First-principles data

We ran DFT-r2SCAN on a Zn atom (bonded to 3 O and 1 H; to 4 O without the defect; 1.71 Å from the defect) at an O vacancy holding one H (charge +1; as H on metal; the missing O was bonded to 1 Ga and 3 Zn; nearest metals Zn at 1.8 Å, Zn at 1.9 Å, Zn at 2.6 Å, Ga at 3.0 Å and In at 3.4 Å) in amorphous-phase InGaZnO$_4$ (remark: such values missed their lab check; a learned potential made the glass; the sign means little, as η is near 1) and found that its nuclear quadrupole coupling constant C_Q of ⁶⁷Zn is 14.6 MHz and its electric-field-gradient (EFG) asymmetry η is 0.99.